Simulation summary

[PBE] Pd4Al3Si in #146, constrained to the Pd4Ga3Si lattice: mean nearest-neighbour distance = 2.558 angstrom, average of the 13 shortest interatomic distances from the Al site = 2.836 angstrom
[PBEsol] ZnGeSe2, sheet, on the lattice of CdGeSe2: mean nearest-neighbour distance = 2.516 angstrom, vertical distance between the top and bottom atoms = 4.256 angstrom, average of the 4 shortest interatomic distances from the Zn site = 2.459 angstrom
[r2SCAN] hafnium silicate in #164, constrained to the TiSiO4 lattice: mean nearest-neighbour distance = 1.683 angstrom, average of the 4 shortest interatomic distances from the Hf site = 1.840 angstrom
[r2SCAN] CaMgHf2P4 in #123, +4.5% shear, axes [110] and [001]: mean nearest-neighbour distance = 2.667 angstrom, shortest Mg–X distance (X in the first shell) = 2.667 angstrom, largest Mg–ligand distance in the first coordination shell = 2.692 angstrom
[PBE+D3(BJ)] 1T-nickel ditelluride, +2% biaxial strain in (0001), no Poisson relaxation: mean nearest-neighbour distance = 2.603 angstrom, shortest Te–X distance (X in the first shell) = 2.603 angstrom, largest Te–ligand distance in the first coordination shell = 2.603 angstrom
[PBEsol] VWO5 in #107, constrained to the HfWO5 lattice: mean nearest-neighbour distance = 1.906 angstrom, average of the 5 shortest interatomic distances from the V site = 1.939 angstrom
[PBE] SrPbHf2O6 in #25, +3% biaxial strain in (001), no Poisson relaxation: mean nearest-neighbour distance = 2.201 angstrom, shortest Sr–X distance (X in the first shell) = 2.790 angstrom, largest Sr–ligand distance in the first coordination shell = 3.189 angstrom
[PBE] Ga4PAsSb2 in #1, under uniaxial strain of +2.25% in the [100] direction, other dimensions fixed: mean nearest-neighbour distance = 2.514 angstrom, shortest Ga–X distance (X in the first shell) = 2.423 angstrom, largest Ga–ligand distance in the first coordination shell = 2.736 angstrom
[PBE] Hf4ZrC5 in I4/mmm, +1.5% biaxial strain in the (001) plane, other dimensions held: mean nearest-neighbour distance = 2.323 angstrom, shortest Zr–X distance (X in the first shell) = 2.348 angstrom, largest Zr–ligand distance in the first coordination shell = 2.365 angstrom
[PBE] post-perovskite calcium iridate, +1% biaxial strain in (001), no Poisson relaxation: mean nearest-neighbour distance = 2.095 angstrom, shortest Ca–X distance (X in the first shell) = 2.338 angstrom, largest Ca–ligand distance in the first coordination shell = 2.541 angstrom
[PBEsol] TaPtAl2 in Pmc21, +2% uniaxial strain along [001], other dimensions held: mean nearest-neighbour distance = 2.725 angstrom, shortest Ta–X distance (X in the first shell) = 2.756 angstrom, largest Ta–ligand distance in the first coordination shell = 2.996 angstrom
[PBEsol] Ba3C in #193, constrained to the Ba3N lattice: mean nearest-neighbour distance = 2.710 angstrom, average of the 6 shortest interatomic distances from the C site = 2.710 angstrom
[PBEsol] LuAlN2 in P4/mmm, on the lattice of GaAlN2: mean nearest-neighbour distance = 2.070 angstrom, average of the 6 shortest interatomic distances from the Lu site = 2.070 angstrom
[PBEsol] Ti2SiGe in #10, +3% biaxial strain in (001), no Poisson relaxation: mean nearest-neighbour distance = 2.658 angstrom, shortest Si–X distance (X in the first shell) = 2.636 angstrom, largest Si–ligand distance in the first coordination shell = 2.942 angstrom
[PBE] A15 Mo3Ga in #223, +2% biaxial strain in (001), no Poisson relaxation: mean nearest-neighbour distance = 2.581 angstrom, shortest Ga–X distance (X in the first shell) = 2.790 angstrom, largest Ga–ligand distance in the first coordination shell = 2.830 angstrom
[PBE] magnesium hafnate in #148, constrained to the MgTiO3 lattice: mean nearest-neighbour distance = 1.980 angstrom, average of the 3 shortest interatomic distances from the Hf site = 1.977 angstrom
[PBE] CdZnO2 in #26, under uniaxial strain of +1.5% in the [100] direction, other dimensions fixed: mean nearest-neighbour distance = 2.066 angstrom, shortest Cd–X distance (X in the first shell) = 2.222 angstrom, largest Cd–ligand distance in the first coordination shell = 2.265 angstrom
[PBE] TaWS4, 2D sheet, uniaxially strained by +4.5% along a shortest lattice vector, transverse dimensions unchanged: mean nearest-neighbour distance = 2.446 angstrom, vertical distance between the top and bottom atoms = 3.084 angstrom, shortest W–X distance (X in the first shell) = 2.423 angstrom, largest W–ligand distance in the first coordination shell = 2.463 angstrom
[r2SCAN] PbCdSe2 in #166, +3% biaxial strain in (0001), no Poisson relaxation: mean nearest-neighbour distance = 2.997 angstrom, shortest Se–X distance (X in the first shell) = 2.926 angstrom, largest Se–ligand distance in the first coordination shell = 3.118 angstrom
[PBE] lutetium monoselenide in #225, constrained to the LuS lattice: mean nearest-neighbour distance = 2.689 angstrom, average of the 6 shortest interatomic distances from the Se site = 2.689 angstrom
[PBE] TiGeO4 in P-421m, on the lattice of SnGeO4: mean nearest-neighbour distance = 1.972 angstrom, average of the 6 shortest interatomic distances from the Ti site = 2.025 angstrom
[PBEsol] RuAl2 in #164, constrained to the CoAl2 lattice: mean nearest-neighbour distance = 2.493 angstrom, average of the 6 shortest interatomic distances from the Ru site = 2.493 angstrom
[PBE] CrWN2 in #25, +3% shear, axes [010] and [001] (remark: doubtful): mean nearest-neighbour distance = 2.104 angstrom, shortest N–X distance (X in the first shell) = 2.082 angstrom, largest N–ligand distance in the first coordination shell = 2.158 angstrom
[PBE] zinc blende gallium bismuthide in #216, constrained to the GaSb lattice: mean nearest-neighbour distance = 2.692 angstrom, average of the 4 shortest interatomic distances from the Bi site = 2.692 angstrom